Simulation summary

At the PBE level, PdNiGeSi in Pmn21 (+1.6% biaxial strain in the (001) plane) shows an electronic DOS in a window of about ±0.2 eV centered on the Fermi energy of 0.258 states/eV per atom.
According to PBE, SnSi<sub>2</sub>Ge<sub>3</sub> in P3m1, no. 156 has an electronic DOS in a window of about ±0.2 eV centered on the Fermi energy of 0.045 states/eV per atom, an arithmetic mean of the Voigt and Reuss shear moduli of 43.07 GPa, an isotropic Young's modulus in the Voigt–Reuss–Hill (VRH) scheme of 104.4 GPa, an elastic stiffness constant C<sub>11</sub> of 121.5 GPa, an elastic stiffness constant C<sub>12</sub> of 33.15 GPa and an elastic stiffness constant C<sub>13</sub> of 25.27 GPa.
According to r²SCAN+rVV10, AgPO<sub>3</sub> in R-3c, no. 167 (remark: doubtful) has an electronic DOS in a window of about ±0.2 eV centered on the Fermi energy of 0.161 states/eV per atom.
According to LDA, TaNb in Cmmm, no. 65 has an electronic DOS in a window of about ±0.2 eV centered on the Fermi energy of 1.394 states/eV per atom and a ⟨v<sub>F</sub>⟩ of 5.439 10⁵ m/s.
According to LDA, In<sub>4</sub>S<sub>3</sub>Te<sub>3</sub> in C2/m, no. 12 (biaxial ε<sub>∥</sub> = +1%, (100) plane) has an electronic DOS in a window of about ±0.2 eV centered on the Fermi energy of 0.171 states/eV per atom.
At the PBE level, ZnPdSc in Cmcm, no. 63 shows an electronic DOS in a window of about ±0.2 eV centered on the Fermi energy of 0.598 states/eV per atom.
According to PBE, CuCoLa<sub>2</sub>Sb<sub>4</sub> in P-4m2, no. 115 has an electronic DOS in a window of about ±0.2 eV centered on the Fermi energy of 0.695 states/eV per atom, a spin polarisation of the electronic states near the Fermi level of -36.41 % and a largest on-site spin moment of 1.013 μ_B.
According to LDA, TaNbCN in Pm (+3% uniaxial strain along [100], other dimensions held) has an electronic DOS in a window of about ±0.2 eV centered on the Fermi energy of 0.575 states/eV per atom.
At the PBE level, Al<sub>3</sub>Cu<sub>2</sub> in P-3m1, no. 164 shows an electronic DOS in a window of about ±0.2 eV centered on the Fermi energy of 0.272 states/eV per atom, a free-carrier plasma energy averaged over all directions of 6.221 eV, a bare in-plane plasma frequency ω<sub>p</sub>,ab of 6.395 eV, an intraband plasma energy for polarisation parallel to the c axis of 5.858 eV, a mean ρ<sub>0</sub> × λ over crystal directions of 12.46 10⁻¹⁶ Ω m² and a ρ<sub>0λ</sub> within the basal plane of 12.13 10⁻¹⁶ Ω m².
At the vdW-DF-cx level, CrPC in R-3m, no. 166 shows an electronic DOS in a window of about ±0.2 eV centered on the Fermi energy of 0.697 states/eV per atom.
At the PBEsol level, NbTiSi<sub>2</sub> in Immm, no. 71 (-3.6% [010] uniaxial strain, lateral dimensions fixed) shows an electronic DOS in a window of about ±0.2 eV centered on the Fermi energy of 0.535 states/eV per atom, a ⟨v<sub>F</sub>⟩ of 5.229 10⁵ m/s, an energy difference ΔE with respect to the unstrained lattice of 12.04 meV atom⁻¹ and a stress along the uniaxial loading direction (positive for tension) of -7.194 GPa.
At the TPSS level, Ni<sub>4</sub>GeSi<sub>3</sub> in R3, no. 146 shows an electronic DOS in a window of about ±0.2 eV centered on the Fermi energy of 0.353 states/eV per atom.
According to PBE, ReSeTe in P6<sub>3</sub>mc, no. 186 (same cell size and shape as WSeTe) has an electronic DOS in a window of about ±0.2 eV centered on the Fermi energy of 0.947 states/eV per atom.
At the PBEsol level, TaZrBa<sub>2</sub>O<sub>6</sub> in P4/mmm, no. 123 (+2% [100] uniaxial strain, lateral dimensions fixed) shows an electronic DOS in a window of about ±0.2 eV centered on the Fermi energy of 0.188 states/eV per atom, an energy difference ΔE with respect to the unstrained lattice of 5.877 meV atom⁻¹ and a stress along the uniaxial loading direction (positive for tension) of 6.228 GPa.
According to PBE, RhCu in Pmma (-1.2% uniaxial strain along [010]) has an electronic DOS in a window of about ±0.2 eV centered on the Fermi energy of 1.249 states/eV per atom, a ⟨v<sub>F</sub>⟩ of 2.646 10⁵ m/s, a spin polarisation of the electronic states near the Fermi level of -12.66 % and a largest on-site spin moment of 0.646 μ_B.
According to PBEsol, Sn<sub>4</sub>Au in Ccce, no. 68 (+2.4% [001] uniaxial strain, lateral dimensions fixed) has an electronic DOS in a window of about ±0.2 eV centered on the Fermi energy of 0.440 states/eV per atom.
At the PBE level, Cu2Sb in P4/nmm (+0.75% biaxial strain in the (001) plane) shows an electronic DOS in a window of about ±0.2 eV centered on the Fermi energy of 0.317 states/eV per atom, an energy difference ΔE with respect to the unstrained lattice of 0.860 meV atom⁻¹ and a mean in-plane stress σ<sub>∥</sub> (positive = tensile) of 0.955 GPa.
At the r2SCAN level, Ti<sub>2</sub>Hf<sub>2</sub>CN<sub>3</sub> in R-3m, no. 166 shows an electronic DOS in a window of about ±0.2 eV centered on the Fermi energy of 0.305 states/eV per atom.
At the AM05 level, Cd<sub>2</sub>Sc in P6/mmm, no. 191 (under 3 GPa) shows an electronic DOS in a window of about ±0.2 eV centered on the Fermi energy of 0.737 states/eV per atom and a ⟨v<sub>F</sub>⟩ of 4.908 10⁵ m/s.
At the PBEsol level, GeHfCSn in R3m, no. 160 (under 1 GPa) shows an electronic DOS in a window of about ±0.2 eV centered on the Fermi energy of 0.397 states/eV per atom and a ⟨v<sub>F</sub>⟩ of 7.196 10⁵ m/s.
According to r2SCAN, Bi<sub>2</sub>PbMg in P4/mmm, no. 123 (biaxial ε<sub>∥</sub> = +2.4%, (001) plane) has an electronic DOS in a window of about ±0.2 eV centered on the Fermi energy of 0.443 states/eV per atom.
At the LAK level, Zr<sub>2</sub>CN in R-3m, no. 166 (biaxially strained by +3% in the (0001) plane, cell otherwise fixed) shows an electronic DOS in a window of about ±0.2 eV centered on the Fermi energy of 0.252 states/eV per atom and a ⟨v<sub>F</sub>⟩ of 8.204 10⁵ m/s.
At the PBE level, GeYInSe4 in I-4m2 (remark: doubtful) shows an electronic DOS in a window of about ±0.2 eV centered on the Fermi energy of 0.216 states/eV per atom.
According to PBE, Ta<sub>2</sub>Si<sub>3</sub>C<sub>5</sub> in P3m1, no. 156 (uniaxial strain ∥ [0001]: -0.75%) has an electronic DOS in a window of about ±0.2 eV centered on the Fermi energy of 0.205 states/eV per atom, an energy difference ΔE with respect to the unstrained lattice of 0.768 meV atom⁻¹ and a stress along the uniaxial loading direction (positive for tension) of -2.723 GPa.